Computed values

Crystal  Symmetry  System  Method  Remark  Result
Zr-substituted perovskite SrTiO3 (7 Zr on Ti sites per 8 formula units)  -  single SQS realization, relaxed to zero stress then held at constant strain, P-1 symmetry, a ≤ b ≤ c in the pseudocubic frame, monodomain state at 0 K  r2SCAN+rVV10 with PBEsol's Born charges and ε∞  this method missed its lab check; omits the quantum motion that keeps real SrTiO3 non-polar  lowest principal static permittivity 55.6; middle principal static permittivity 58.2; highest principal static permittivity 76.3
niobium disilicide (NbSi2)  P6_222, no. 180  V_Nb  r2SCAN + defect scattering theory  not checked against measurements  residual resistivity in the dilute limit (averaged over directions) 75.2 μΩ cm per at.%; residual resistivity in the dilute limit (along a) 94.6 μΩ cm per at.%; residual resistivity in the dilute limit (along c) 36.3 μΩ cm per at.%
reaction 3 IrCp(CO)2(g) + 10 SiH3Cl(g) → Ir3Si5(s) + 3 CpH(g) + 5 SiCl2(g) + 6 CO(g) + 27/2 H2(g)  -  -  ωB97M(2) with measured sublimation enthalpies and rev-vdW-DF2's formation energy of the solid  the same calculation in ωB97M-V missed its lab check  reaction enthalpy at 298 K 6.23 eV
adlayer of EtCp on Al-terminated RuAl(100)  -  slab area 1.07 × 10⁻¹⁴ cm² per cell  optB88-vdW//rev-vdW-DF2  not checked against measurements  mean formation energy per adsorbate (0.9 per nm², against CH4(g) and H2(g)) 5.67 eV; mean formation energy per adsorbate (1.9 per nm², against CH4(g) and H2(g)) 5.60 eV; mean formation energy per adsorbate (2.8 per nm², against CH4(g) and H2(g)) 5.59 eV; mean formation energy per adsorbate (3.7 per nm², against CH4(g) and H2(g)) 5.94 eV